Calculated properties

With DFT-HSE06, we obtain for hexagonal Mg₃Zr₄ (P6₃/m, hexagonal) a density of states within about 0.4 eV of the Fermi energy of 0.644 states/eV per atom.
With PET-OMAD-S (machine-learned potential), we obtain for a neutral Pt-on-Ga antisite (8-fold site) in La2ScPt4Ga3 (P-4m2) (30-atom cell, from the pure elements) a formation energy E_f of -0.14 eV.
Calculations on monoclinic IrPtGe₂ (P2₁/m, monoclinic) with DFT-r2SCAN yield a lattice constant a of 5.540 Å, a length of lattice vector b of 3.691 Å and a lattice parameter c of 6.247 Å.
Calculations on PtTe (R-3m) with optB86b-vdW yield a density of states within about 0.4 eV of the Fermi energy of 0.440 states/eV per atom.
With DFT-PBEsol, we obtain for a neutral vacant Ir site (site 1 of 5) in tetragonal Hf₃TiIr₁₂ (P4/mmm, tetragonal) (32-atom cell, from the pure elements) (remark: doubtful) a formation energy E_f of 3.08 eV.
Calculations on LaTlInBiSe4 (P2/m) with DFT-PBEsol yield a volume of 29.6 Å^3/atom.
Calculations on a neutral vacant Se site (site 1 of 3) in monoclinic V₂Se₃ (C2/m, monoclinic) (30-atom cell, V-rich) with PET-OMat-S (machine-learned potential) (remark: doubtful: it includes the strain energy of another functional's geometry) yield a formation energy E_f of 2.02 eV.
Calculations on a neutral vacant Zn site in tetragonal Hf₅Ru₄Zn (P4/mmm, tetragonal) (40-atom cell, from the pure elements) with DFT-PBEsol yield a formation energy E_f of 1.68 eV.
Calculations on a neutral Zn interstitial in HgZnTe2 (P1) (24-atom cell) with DFT-HSE06 yield a calculated largest energy gap near the Fermi level of 0.304 eV and a calculated HOMO-LUMO energy gap ΔE_HL of 0.304 eV.
With DFT-HSE06, we obtain for the (1 0 0) surface plane of tetragonal Mn₂CrGeN (I4/mcm, tetragonal) (10.3 Å film) a density of states within about 0.2 eV of the Fermi energy of 0.258 states/eV per atom, a spin polarization around the Fermi energy of -14.72 % and a maximum site-projected spin moment of 3.363 Bohr magnetons.
Calculations on the (112̄0) surface plane of rhombohedral RhPt₃ (R3̄m, rhombohedral) (5.5 Å film) with DFT-PBEsol yield a WF of 5.36 eV.
Calculations on the (1 0 0) surface plane of tetragonal Ni₃Sb (I4/mmm, tetragonal) (9.2 Å film) with HISS yield a density of states within about 0.2 eV of the Fermi energy of 0.490 states/eV per atom.